DFT results

AgSbH₂Cl₈ (No. 12) was studied in r2SCAN+rVV10, where its volume equals 23 Å³/atom.
Y2Mg3Rh2 (C2/m) was studied in r2SCAN, where its resistivity times mean free path along worst axis equals 24.8 ×10⁻¹⁶ Ω m².
Within r2SCAN, NiGeP (Pmn21) is found to have a formation energy of -0.3 eV/atom.
Fe₂CoSi (No. 71) was studied in r2SCAN, where its interband ε2 (0.5 eV) equals 44, its interband ε2 (0.75 eV) equals 27, its interband ε2 (1 eV) equals 24, its interband ε2 (1.25 eV) equals 21, its interband ε2 (1.5 eV) equals 19 and its interband ε2 (2 eV) equals 17.
Within r2SCAN, HoCo₂Si₂ (No. 139) is found to have an elastic constant (C11) of 291 GPa, an elastic constant (C12) of 106 GPa, an elastic constant (C13) of 102 GPa, an elastic constant (C33) of 262 GPa, an elastic constant (C44) of 124 GPa and an elastic constant (C66) of 135 GPa.
Within r2SCAN, TiTa₅Mn₆ (No. 65) is found to have a volume of 14 Å³/atom.
CuAg₄Au₄ (No. 139) was studied in r2SCAN, where its nearest neighbours (Ag–Ag) equals 2.79 Å and its nearest neighbours (Cu–Au) equals 2.80 Å.
Rb₂ThRe₂N₆ (No. 12) was studied in r2SCAN+SOC, where its valence spin splitting equals 0.00 meV, its valence spin splitting coefficient α equals 0.00 eV Å, its conduction spin splitting equals 0.00 meV and its conduction spin splitting coefficient α equals 0.00 eV Å.
Am₂O₃ (No. 164) was studied in r2SCAN, where its sizes of spin moments (with spin-orbit coupling, Am) equals 5.18 μB.
IrCuZn (P3m1) was studied in r2SCAN, where its absorption of a small sphere in water (400 to 700 nm) equals 13 μm²/μm³ and its absorption of a small sphere in water (700 to 1350 nm) equals 4.4 μm²/μm³.
GdMn4Al8 (I4/mmm) was studied in r2SCAN, where its net magnetic moment equals 0.3 μB/atom.
Pt₂ZnAl₃ (No. 26) was studied in r2SCAN, where its permittivity at 633 nm (ε1) equals 3.6 and its permittivity at 633 nm (ε2) equals 15.
CsAgPu₂S₄ (No. 63) was studied in r2SCAN+rVV10, where its mean electron effective mass equals 6.50 m_e.
La₄MnOSe₆ (No. 186) was studied in r2SCAN, where its largest spin moment within a sphere equals 4.35 μB, its mean spin splitting in the top 1 eV of filled states equals 0.011 eV, its mean spin splitting in the bottom 1 eV of empty states equals 0.003 eV and its best other order less best altermagnet equals 0.1 meV per magnetic atom.
La₃AsO₃ (No. 148) was studied in r2SCAN, where its field gradient Vzz (La) equals 14.9 ×10²¹ V/m², its field gradient's asymmetry (La) equals 0.73, its quadrupole coupling size (La) equals 74.4 MHz, its highest NQR line (La) equals 15.1 MHz, its field gradient Vzz (As) equals -0.84 ×10²¹ V/m² and its field gradient's asymmetry (As) equals 0.00.
Within r2SCAN, Ce₃CBi (No. 221) is found to have a mean Bader charge (Ce) of 1.25 e, a mean Bader charge (C) of -1.96 e and a mean Bader charge (Bi) of -1.78 e.